DFT results

Q: What does LDA give for NaLiS2 (space group P63/mmc) (+2.25% biaxial strain in the (0001) plane)?
A: The calculated bandgap energy is 0.95 eV.

Task: estimate the revTPSS result for Y₃Ni₆Si₂ (space group Im-3m).
Answer: calculated bandgap energy 0.00 eV

Task: estimate the PBE result for Ga2PAs (space group P3m1).
Answer: calculated bandgap energy 0.77 eV
Measurements on GaP0.5As0.5 (alloy, F-43m) find a band gap of 2.05 eV.

Task: estimate the PBEsol result for Ni₂InSb (space group Pmn2₁) (-2% uniaxial strain along [010]).
Answer: calculated bandgap energy 0.00 eV

Q: What does PBEsol give for CsLaNF (space group R3m) (-1.5% uniaxial strain along [11-20])?
A: The calculated bandgap energy is 1.43 eV.

Q: What does PBEsol give for Ba₂SnTiO₆ (space group Fm-3m) (-2% uniaxial strain along [001])?
A: The calculated bandgap energy is 2.94 eV.

Q: What does PBE0@PBE give for orthorhombic GeS (space group Pnma) (+3% biaxial strain in the (100) plane)?
A: The calculated bandgap energy is 2.53 eV.
Experiment gives unstrained GeS (orthorhombic, Pnma) a band gap of 1.8 eV.

Task: estimate the PBEsol result for TaSi₃C₂Ge₂ (space group Cmm2) (at 5 GPa).
Answer: calculated bandgap energy 0.00 eV